We ran rev-vdW-DF2//r2SCAN+rVV10 on the reaction O-H* + Mo(MeCp)(CO)2(NO) → O-Mo(CO)2(NO)* + MeCpH (Mo(MeCp)(CO)2(NO) = dicarbonyl(methylcyclopentadienyl)(nitrosyl)molybdenum) on TiN(111) ending in a complete oxygen layer at the would-be nitrogen sites, with every third O atom bonded to H (A = 0.93 nm² per cell) (remark: not checked against measurements) and found that its overall energy change of reaction from isolated reactants to isolated products is -0.17 eV.
We ran rev-vdW-DF2 on the reaction Ta((CH3)3CNH)(NH)* → Ta((CH3)3CN)(NH)* + H* on N-terminated ε-TaN(10-11) (remark: this method puts whole depositions too far uphill) and found that its ΔE_rxn (species adsorbed separately) is -0.84 eV.
When the etch step (*Si)2(*SiF)Si• + Cl2(g) → (*Si)2(*SiF)SiCl + Cl(g) (the dangling bond taking Cl from Cl2) on Si(100)-(2×1), with one F on each dimer atom (1.18 nm² cell) is calculated with RPBE//r2SCAN+rVV10 (remark: not checked against measurements; other bonds change too; without the halogen atom's spin-orbit coupling), the ΔEr from isolated reactants to desorbed products is -1.23 eV.
When the etch step XeF2(g) → F (on 3 Ru) + XeF (on 2 Ru) (XeF2 breaking its Xe-F bond) on bare ruthenium (0001) facet (surface area of 1.01 nm² per cell) is calculated with RPBE//r2SCAN+rVV10 (remark: not checked against measurements), the reaction energy from the separated reactants to the product is -1.69 eV.
We ran rev-vdW-DF2 on the reaction Rh(cyclo[CCHCHCHCH])(C2H4)2* → Rh(C2H4)2* + cyclo[CCHCHCHCH]* on Rh(111) (remark: this method puts whole depositions too far uphill) and found that its ΔE_rxn (species adsorbed separately) is 0.53 eV.
When the decomposition of surface-bound CHNH₂ to surface-bound NH₂ and CH on silicon-terminated tetragonal WSi₂(112) is calculated with r2SCAN+rVV10//rev-vdW-DF2 (remark: not checked against measurements; the surface itself rearranges), the ΔE_rxn (species adsorbed separately) is -1.60 eV.
When *BH₂Cl → *BHCl + *H over Co(0001) is calculated with optB88-vdW//rev-vdW-DF2 (remark: not checked against measurements), the ΔE_rxn (species adsorbed separately) is -0.04 eV.
When the reaction MoO2I2* → MoOI2* + O* on Si-terminated tetragonal MoSi2(112) is calculated with RPBE//rev-vdW-DF2 (remark: this method puts whole depositions too far uphill; the surface itself rearranges), the ΔE_rxn (species adsorbed separately) is -0.73 eV.
When the carbon-depositing step CHC* → CH* + C* on the (211) face of iridium is calculated with RPBE//rev-vdW-DF2 (remark: not checked against measurements), the ΔE_rxn (species adsorbed separately) is 0.15 eV.
We ran HSE06-D3(BJ)//r2SCAN+rVV10 with a CCSD(T) cluster correction on the reaction O-SiHMe2* + H → O-SiHMe(CH2)* + H2 (hydrogen abstraction by a radical; following O-H* + SiH2Me2 → O-SiHMe2* + H2; the grafted Si is bonded to one O of the surface) on α-cristobalite SiO₂(101) at a hydroxyl coverage of 4.9 nm⁻² (one OH per silanol Si) (in-plane supercell area of 1.63 nm²) (remark: not checked against measurements) and found that its ΔE from infinitely separated reactants to infinitely separated products is -0.07 eV, its E(adsorbed products before desorption) − E(separated reactants) is -0.09 eV and its desorption energy of the gaseous byproduct is 0.02 eV.
We ran r2SCAN+rVV10 on the etch step *PtF + *F → PtF2(g) (the Pt is an adatom, and takes F from the terrace) on Pt(111) with 3.7×10¹⁴ F/cm² on its terrace (surface area of 1.07 nm² per cell) (remark: not checked against measurements; its electronic state is in doubt; the product is barely a minimum) and found that its energy change of the surface reaction up to the adsorbed products, without desorption is 0.29 eV.
We ran HSE06-D3(BJ)//r2SCAN+rVV10 on the etch step F2(g) → F (on 1 Hf and 1 O) + F (on 2 Hf) (F2 breaking its F-F bond) on bare (001) surface of monoclinic HfO₂ (surface area of 1.06 nm² per cell) (remark: not checked against measurements; the surface is metastable, as it has a lower form) and found that its reaction energy from the separated reactants to the product is -3.77 eV.
When the reaction toluidine → C7H8N* + H* (by C-H scission; toluidine = p-toluidine) on clean (110) surface of tungsten (A = 1.13 nm² per cell) is calculated with optB88-vdW//r2SCAN+rVV10 (remark: not checked against measurements), the energy change of reaction from isolated reactants to adsorbed products is -3.51 eV.
When the reaction Si-N + NH3 → Si-NH2 + H-N of one molecule with one Si-N bond in Si₄O₅N₂ with an amorphous structure (min. found across such bonds) is calculated with PBE0-D3(BJ) on r2SCAN+rVV10 geometries (remark: the same calculation in r2SCAN+rVV10 missed its lab check on reaction energies; a learned potential made the glass), the ΔrE relative to the infinitely separated molecule and glass, negative if exoergic is -2.00 eV.
When the reaction cyclo[C(CH3)CH2CH2CH2CH2CH2]* → cyclo[C(CH3)CH2CH2CH2CH2CH]* + H* on Mo(110) is calculated with rev-vdW-DF2 (remark: not checked against measurements), the ΔE_rxn (species adsorbed separately) is -0.79 eV.
We ran optB88-vdW//r2SCAN+rVV10 on the reaction N-H* + MoO2Cl2 → N-MoO2Cl* + HCl at a full inhibitor layer of 2,2,6,6-tetramethyl-3,5-heptanedione (enol) (bound by Hthd + NH2* → C11H19O2* + NH3; 1.7 per nm²) on a-Si₃N₄ with 4.3 NH₂/nm² and 4.3 NH/nm² (A = 1.16 nm² per cell) (remark: not checked against measurements; its edge-sharing tetrahedra may be unusually reactive; one patch of a glass that a learned potential made; the slab has a lower form) and found that its overall energy change of reaction from isolated reactants to isolated products is 1.03 eV.
We ran rev-vdW-DF2//r2SCAN+rVV10 on the reaction [C5H7O2]* + Mo(NtBu)2(NMe2)2 → NMe2* + [C5H7O2]Mo(NtBu)2(NMe2)* (Mo(NtBu)2(NMe2)2 = bis(tert-butylimido)bis(dimethylamido)molybdenum) at a full inhibitor layer of acetylacetone (enol) (bound by Hacac + OH* → C5H7O2* + H2O; 3.6 per nm²), less one molecule per cell, on OH-terminated amorphous Al₂O₃ (7.2 OH nm⁻²) (A = 1.11 nm² per cell) (remark: not checked against measurements; one patch of a glass that a learned potential made; the slab has a lower form) and found that its energy change of reaction from isolated reactants to adsorbed products is 0.77 eV.
When the reaction Al(CH3CH(CH2)CH3)2(hfac)* → Al(CH3CH(CH2)CH3)(hfac)* + CH3CH(CH2)CH3* on Al-terminated θ-CuAl2(001) (hfac: hexafluoroacetylacetonate) is calculated with r2SCAN+rVV10//rev-vdW-DF2 (remark: this method puts whole depositions too far uphill), the ΔE_rxn (species adsorbed separately) is -0.44 eV.
We ran RPBE//rev-vdW-DF2 on the formation of Ir(PF₃)₄* and H₂* from IrH(PF₃)₄* and H* on the Si-terminated (011) facet of IrSi (unit cell with b < a < c) (remark: this method puts whole depositions too far uphill) and found that its ΔE_rxn (species adsorbed separately) is 0.67 eV.
We ran RPBE//rev-vdW-DF2 on dissociation of adsorbed HCN into adsorbed CN and an adsorbed H atom on Al-terminated γ-TiAl(110) (remark: not checked against measurements) and found that its ΔE_rxn (species adsorbed separately) is 0.22 eV.
When the reaction NH* + O* → OH* + N* on Si-terminated CoSi2(111) is calculated with rev-vdW-DF2 (remark: not checked against measurements; the surface itself rearranges), the ΔE_rxn (species adsorbed separately) is 0.37 eV.
We ran optB88-vdW//rev-vdW-DF2 on the reaction CH3CH2CH2CH3* → CH3CH2CH2CH2* + H* on Ni/Si-terminated NiSi(010) (axes b < a < c) (remark: not checked against measurements) and found that its ΔE_rxn (species adsorbed separately) is -0.53 eV.
When the reaction CH2CHC* → CHCHC* + H* on Si/Ti-terminated C54-TiSi2(131) (axes a < b < c) is calculated with RPBE//rev-vdW-DF2 (remark: not checked against measurements), the ΔE_rxn (species adsorbed separately) is 0.41 eV.
When the reaction Mo((CH3)3CN)2(N(CH3)2)(NH)* → Mo((CH3)3CN)2(NH)* + N(CH3)2* on Mo/N-terminated β-Mo2N(001) is calculated with optB88-vdW//rev-vdW-DF2 (remark: this method puts whole depositions too far uphill; the program warned about an electronic state), the ΔE_rxn (species adsorbed separately) is 0.35 eV.
We ran HSE06-D3(BJ)//r2SCAN+rVV10 on the reaction HfCp(OMe)3 → Hf(C5H5)(OMe)2* + OMe* (HfCp(OMe)3 = (cyclopentadienyl)trimethoxohafnium) on wurtzite CoO(0001) with 5.7 bridging OH per nm² (a model of native cobalt oxide) (A = 1.40 nm² per cell) (remark: not checked against measurements; other bonds change too) and found that its adsorbed-product state energy with respect to the isolated reactants (with annealing of the surface) is -2.08 eV.
When cyclo[CH(SiCl₃)CHCHCHCH]* -> (Cp)* + SiCl₃* on Si-terminated Mo₃Si(110) is calculated with optB88-vdW//rev-vdW-DF2 (remark: not checked against measurements), the ΔE_rxn (species adsorbed separately) is -1.12 eV.
We ran RPBE//rev-vdW-DF2 on the elementary step CCCC* → CCC* + C* on CoAl(110) with mixed Al/Co termination (remark: not checked against measurements; the program warned about an electronic state) and found that its ΔE_rxn (species adsorbed separately) is 0.14 eV.
When Al(CH₃)F(ads) → AlF(ads) + CH₃(ads) on mixed-terminated (Al/Rh) RhAl(110) is calculated with RPBE//rev-vdW-DF2 (remark: this method puts whole depositions too far uphill), the ΔE_rxn (species adsorbed separately) is 0.32 eV.
When the reaction Cl* + H* → HCl(g) (recombinative desorption) at the two atoms of one dimer (Si-Cl and Si-H) on (001)-(2×1) surface of Si₀.₇₅Ge₀.₂₅, hydrogen-terminated away from the reaction site (A = 2.41 nm² per surface cell) is calculated with ωB97M-V//r2SCAN+rVV10 (remark: not checked against measurements; one random arrangement of the alloy), the reaction energy to the separated products is 3.16 eV, the pre-desorption reaction energy (to adsorbed products) is 2.93 eV and the desorption energy E_des (gaseous product) is 0.22 eV.
We ran r2SCAN+rVV10//rev-vdW-DF2 on CNH₂(ads) → CNH(ads) + H(ads) on NiAl(110) with mixed Al/Ni termination (remark: not checked against measurements) and found that its ΔE_rxn (species adsorbed separately) is -0.32 eV.
When the reaction Si2H5* + H* → SiH2* + SiH4(g) (elimination from an adsorbed fragment; the group's SiH3 leaves with the other site's H, and its Si atom bonds to that site) at two bonded surface atoms (Ge-Si2H5 and Ge-H) on otherwise H-covered Si(110) (1.25 nm² cell) is calculated with HSE06-D3(BJ)//r2SCAN+rVV10 with a ωB97M-V cluster correction (remark: not checked against measurements), the reaction energy to the separated products is 1.66 eV, the reaction energy (to the adsorbed products, before desorption) is 1.44 eV and the desorption energy of the gaseous byproduct is 0.22 eV.
We ran RPBE//rev-vdW-DF2 on the surface reaction TiI* → Ti* + I* on the Si/Ti-terminated Ti₅Si₃(0001) surface (remark: this method puts whole depositions too far uphill; its magnetic state may differ from rev-vdW-DF2's; the program warned about an electronic state) and found that its ΔE_rxn (species adsorbed separately) is -0.20 eV.